Crystal & Space group & Functional & Result \\
\hline
orthorhombic ordered Mg$_{0.5}$Cd$_{0.5}$Te & Pmn2$_1$ & r2SCAN+rVV10 & mean phonon frequency (Mg) 227 cm-1; mean phonon frequency (Cd) 95 cm-1; mean phonon frequency (Te) 100 cm-1 \\
SmZnPO & R-3m & r²SCAN & mean phonon frequency (Sm) 134 cm-1; mean phonon frequency (Zn) 143 cm-1; mean phonon frequency (P) 281 cm-1; mean phonon frequency (O) 386 cm-1 \\